{"formula": "W2MoS6", "case": "free-standing 2D crystal", "xc": "r2SCAN", "IP [eV]": 5.96}
{"formula": "C14 Laves phase TiFe2", "sg": "P63/mmc", "case": "+3.6% uniaxial strain along [0001], other dimensions held", "xc": "r2SCAN", "remark": "doubtful", "net spin moment [μB per atom]": 1.14}
{"formula": "KF", "sg": "Fm-3m", "xc": "LDA", "static dielectric constant": 5.4, "experimental value": "static permittivity 5.39 (NaCl structure, 200 K)"}
{"formula": "Ni3Cu3Sb2", "sg": "P-4m2, No. 115", "xc": "MACE-MPA-0 (machine-learned potential)", "ΔHf [eV/atom]": -0.02}